First-principles data

Formula & Symmetry & Case & Functional & Computed band gap [eV] & expt. \\
\hline
aluminium monosulfide (AlS) & P6$_3$/mmc & at 6 GPa & rVV10 & 1.1 & - \\
Pb2ZnSSe2 & Imm2 & - & HSEsol+SOC & 0.0 & - \\
K2Sr2AsP & P-4m2 & on the lattice of K2Ba2AsP & PBEsol+SOC & 0.8 & - \\
PtAu$_2$Zn & P4mm & - & PBEsol & 0.0 & - \\
ScInW$_2$O$_8$ & P$\bar{3}$m1 & at 4 GPa & HSE06 & 3.6 & - \\
ditungsten nitride (W$_2$N) & P6$_3$/mmc & -0.8% biaxial strain in the (0001) plane & PBEsol & 0.0 & - \\
6H-zinc(II) sulfide & - & at 4.5 GPa & r2SCAN+D4 & 3.0 & ZnS (6H, P63mc) at ambient pressure: band gap 3.84 eV \\
Na$_2$TaBiO$_6$ & R3 & -0.8% biaxial strain in the (0001) plane & DD-r2SCANH & 3.4 & - \\